First-principles data

## H abstraction from N2H4* to give NH2NH* and H* on Mo(110) bearing 1.7 PhEt per nm², 1.75 nm² cell, PhEt: ethylbenzene
rev-vdW-DF2 results
remark: not checked against measurements; the search may have missed a lower arrangement of the layer
reaction energy at infinite separation of the adsorbed species: -1.45 eV

## CH3C(C)CHC(C)CH3* → CH3C(C)CH* + CH3CC* on Ru(0001) precovered with 9.8 O atoms/nm², 1.02 nm² surface supercell
r²SCAN+rVV10//rev-vdW-DF2 results
remark: not checked against measurements
reaction energy at infinite separation of the adsorbed species: 0.98 eV

## a-Al2O3 (7.2 OH/nm²), reaction [C2H3O2]* + WCl5 → Cl* + [C2H3O2]WCl4* at a full inhibitor layer of acetic acid (bound by AcOH + OH* → C2H3O2* + H2O; 5.4 per nm²), 1.11 nm² surface unit cell
HSE06-D3(BJ)//r²SCAN+rVV10 results
remark: not checked against measurements; one patch of a glass that a learned potential made; other bonds change too; the reference layer relaxed to a lower form; the slab has a lower form
E(adsorbed products) − E(separated reactants): -0.38 eV

## the reaction CNC(CH3)NC* → CNC(CH2)NC* + H* on Rh(111) precovered with 9.9 O per nm², 1.01 nm² cell
rev-vdW-DF2 results
remark: not checked against measurements; the layer rearranges into a higher form than its reference, and a lower one may exist; the search may have missed a lower arrangement of the layer
reaction energy at infinite separation of the adsorbed species: 1.19 eV

## a-SiO2 (4.1 OH/nm²), reaction [C4H9O3P]H* + MoO2Cl2 → [C4H9O3P]MoO2Cl* + HCl at a full inhibitor layer of butylphosphonic acid (bound by BuPO3H2 + OH* → PC4H10O3* + H2O; 3.4 per nm²), less one molecule per cell,, 1.45 nm² surface unit cell
ωB97M-V//r²SCAN+rVV10 results
remark: not checked against measurements; a chelated product may be lower; one patch of a glass that a learned potential made; the slab has a lower form
E(adsorbed products) − E(separated reactants): -0.74 eV
ΔE, separated reactants → separated products: -0.29 eV

## Mo(HCl)(NH)Cl2* → Mo(NH)Cl2* + HCl* on the Mo/N-terminated β-Mo2N(001) surface
r²SCAN+rVV10//rev-vdW-DF2 results
remark: this method puts whole depositions too far uphill
reaction energy at infinite separation of the adsorbed species: -0.04 eV

## a-TiO2 (4.1 OH/nm²), reaction C4H10O3P* + H2 → BuPO3H2 + H* at a full inhibitor layer of butylphosphonic acid (bound by BuPO3H2 + OH* → PC4H10O3* + H2O; 3.4 per nm²), 1.46 nm² surface unit cell
ωB97M-V//r²SCAN+rVV10 results
remark: r2SCAN+rVV10 missed its lab check on layers' densities and losses; one patch of a glass that a learned potential made
E(adsorbed products) − E(separated reactants): 1.84 eV
ΔE, separated reactants → separated products: 3.26 eV
by-product desorption energy: 1.42 eV

## a-HfO2 (6.7 OH/nm²), reaction MoCl5 → MoCl4* + Cl* at a full inhibitor layer of 3-hexyne (bound by hexyne + H* → C6H11*; 2.5 per nm²), 1.19 nm² surface unit cell
HSE06-D3(BJ)//r²SCAN+rVV10 results
remark: not checked against measurements; in the adsorbed product the ligand only bridges to the surface; includes a rearrangement of the surface; one patch of a glass that a learned potential made
E(adsorbed products) − E(separated reactants): -2.05 eV

## reaction Co(EtCp)* + O* → Co(cyclo[C(CHCH3)CHCHCHCH])* + OH* on Co(0001)
rev-vdW-DF2 results
remark: this method puts whole depositions too far uphill
reaction energy at infinite separation of the adsorbed species: 0.44 eV

## the reaction hfac* + N2H4* → Hhfac* + NH2NH* on Ir(111), Hhfac: hexafluoroacetylacetone (enol), hfac: hexafluoroacetylacetonate
RPBE//rev-vdW-DF2 results
remark: not checked against measurements
reaction energy at infinite separation of the adsorbed species: -0.32 eV

## the reaction SiHCl* → SiCl* + H* on Si-terminated hexagonal MoSi2(10-11)
r²SCAN+rVV10//rev-vdW-DF2 results
remark: not checked against measurements
reaction energy at infinite separation of the adsorbed species: -0.57 eV

## reaction Ni(cyclo[CCHCHCHCH])(Cp)* → Ni(Cp)* + cyclo[CCHCHCHCH]* on Al/Ni-terminated NiAl(110)
rev-vdW-DF2 results
remark: this method puts whole depositions too far uphill
reaction energy at infinite separation of the adsorbed species: -0.10 eV